Task: estimate the r2SCAN result for a (102)-oriented surface of monoclinic Cu6IrO8 (space group P2/m, No. 10) (slab: large).
Answer: r2SCAN-calculated adsorption energy E_ads for H2O -1.44 eV, r2SCAN-calculated adsorption energy E_ads for NH3 -2.01 eV and adsorption energy of H2O relative to that of NH3 at the r²SCAN level 0.57 eV

Task: estimate the r2SCAN result for a (110)-oriented surface of tetragonal trinickel phosphide (slab: large).
Answer: r2SCAN-calculated adsorption energy E_ads for H2O -0.55 eV, r2SCAN-calculated adsorption energy E_ads for NH3 -0.97 eV and adsorption energy of H2O relative to that of NH3 at the r²SCAN level 0.42 eV

Q: What does r2SCAN give for the (111) surface of Cu6ZnO8 (space group Fm-3m)?
A: The r2SCAN-calculated adsorption energy E_ads for H2O is -0.49 eV.

Q: What does r2SCAN give for a (0001)-oriented surface of hexagonal Mn2Co8Ir10B (space group P-6m2, No. 187)?
A: The r2SCAN-calculated adsorption energy E_ads for H2O is -0.57 eV, the r2SCAN-calculated adsorption energy E_ads for NH3 is -1.52 eV and the adsorption energy of H2O relative to that of NH3 at the r²SCAN level is 0.95 eV.

Task: estimate the r2SCAN result for WMo2 (space group I4/mmm) (slab: large).
Answer: r2SCAN-calculated adsorption energy E_ads for H2O -0.65 eV, r2SCAN-calculated adsorption energy E_ads for NH3 -1.02 eV and adsorption energy of H2O relative to that of NH3 at the r²SCAN level 0.37 eV

Task: estimate the r2SCAN result for a (0001)-oriented surface of D019 WIr3 (slab: large).
Answer: r2SCAN-calculated adsorption energy E_ads for H2O -0.96 eV, r2SCAN-calculated adsorption energy E_ads for NH3 -1.49 eV and adsorption energy of H2O relative to that of NH3 at the r²SCAN level 0.53 eV

Task: estimate the r2SCAN result for the (110) surface of Ni2RhO4 (space group Imma) (slab: large).
Answer: r2SCAN-calculated adsorption energy E_ads for H2O -1.12 eV, r2SCAN-calculated adsorption energy E_ads for NH3 -1.64 eV and adsorption energy of H2O relative to that of NH3 at the r²SCAN level 0.51 eV